Computed values

the reaction Ru(Me-amd)2(CO)2* → Ru(CH3NC(CH3)NCH2)(Me-amd)(CO)2* + H* on Al/Ru-terminated RuAl(110) (Me-amd: N,N'-dimethylacetamidinate) was studied in optB88-vdW//rev-vdW-DF2 (remark: this method puts whole depositions too far uphill), where its reaction energy E_rxn, non-interacting separate adsorbates equals -0.60 eV.